First-principles data

crystal	symmetry	case	functional	result
monoclinic MgHg3Se4	Pc	[001] axis strained uniaxially by +2%	DFT-PBEsol	energy relative to the unstrained structure 1.374 meV atom⁻¹; axial stress under uniaxial loading (tensile positive) 0.821 GPa
Cd5S4Se	I4/m	+2% uniaxial strain along [001]	MACE-MPA-0 (machine-learned potential)	energy relative to the unstrained structure 2.120 meV atom⁻¹; axial stress under uniaxial loading (tensile positive) 1.544 GPa
cubic Fe4PtPd	F-43m	uniaxial strain ∥ [001]: +2%, transverse dimensions constant	DFT-PBEsol	energy relative to the unstrained structure 4.548 meV atom⁻¹; axial stress under uniaxial loading (tensile positive) 5.884 GPa
MnAl6	Cmcm	-2.25% uniaxial strain along [001]	PET-OMAD-S (machine-learned potential)	energy relative to the unstrained structure 3.240 meV atom⁻¹; axial stress under uniaxial loading (tensile positive) -3.166 GPa
In8As7Sb	R3	-1.5% uniaxial strain along [11-20]	SevenNet-0 (machine-learned potential)	energy relative to the unstrained structure 0.733 meV atom⁻¹; axial stress under uniaxial loading (tensile positive) -0.567 GPa
tetragonal Ta4Mo3	I4/mmm	[100] axis strained uniaxially by -2%	EAM (force field)	energy relative to the unstrained structure 3.916 meV atom⁻¹; axial stress under uniaxial loading (tensile positive) -3.699 GPa
Zr2Pd2InP	I-42d	+2.25% biaxial strain in the (100) plane	PET-MAD-S 1.6 (machine-learned potential)	energy relative to the unstrained structure 8.732 meV atom⁻¹; mean in-plane stress σ∥ (positive = tensile) 3.162 GPa
trigonal HgZn5S5Se	P3m1	uniaxial strain ∥ [0001]: -2.4%, transverse dimensions constant	Stillinger-Weber (force field)	energy relative to the unstrained structure 5.684 meV atom⁻¹; axial stress under uniaxial loading (tensile positive) -3.787 GPa